Computed values

| compound | system | theory | remark | result |
|---|---|---|---|---|
| C-substituted InN (P63mc, In-site dopant fraction 6.25%, dopant concentration 2.0×10²¹ cm⁻³) | dopants neutral and periodically arranged, cell fixed at undoped r2SCAN, Wyckoff site symmetry m, no SOC | TASK on r2SCAN geometries | not checked against measurements; the host is distorted throughout the cell | shift caused by doping in the lowest of the levels split from the top of the valence band -0.106 eV; spectral weight carried by the lowest component of the split valence band maximum 14 %; change in energy with doping of the next-to-lowest level arising from valence band edge splitting 0.028 eV; VBM spectral weight (second split component from the bottom) 43 % |
| GaP:Cd (F-43m, N_Cd = 3.9×10²⁰ cm⁻³, 1.56% of Ga sites) | neutral dopants arranged periodically, fixed undoped r2SCAN cell, without spin-orbit interaction | TASK on r2SCAN geometries | not checked against measurements | shift caused by doping in the lowest of the levels split from the top of the valence band -0.398 eV; spectral weight carried by the lowest component of the split valence band maximum 11 %; change in energy with doping of the next-to-lowest level arising from valence band edge splitting 0.098 eV; VBM spectral weight (second split component from the bottom) 88 % |
| InN (space group P63mc) with 1.39% Si occupancy of the In sites (4.5×10²⁰ Si atoms per cm³) | neutral dopants arranged periodically, fixed undoped r2SCAN cell, without spin-orbit interaction | TASK on r2SCAN geometries | not checked against measurements | shift caused by doping in the lowest of the levels split from the top of the valence band -0.311 eV; spectral weight carried by the lowest component of the split valence band maximum 9 %; change in energy with doping of the next-to-lowest level arising from valence band edge splitting 0.003 eV; VBM spectral weight (second split component from the bottom) 87 % |
| hexagonal SiC (4H, P6₃mc) with 1.3×10²¹ Be atoms/cm³ occupying 2.78% of the Si positions | periodic supercell, dopant charge state q = 0, h site next to 4 C, undoped r2SCAN cell parameters, site point group 3m, SOC not included | LAK on r2SCAN geometries | not checked against measurements; another form is close in energy, and other methods may prefer it | ΔE_VBM (doped − undoped, lowest sublevel, minority spin) -0.235 eV; spectral weight of the lowest-energy component of the split valence band maximum in the minority-spin channel 41 %; doping-induced valence-band-edge shift ΔE_v for the second-lowest split component (minority spin) 0.386 eV; minority-spin spectral weight carried by the second-lowest level arising from the splitting of the valence band maximum (VBM) 58 % |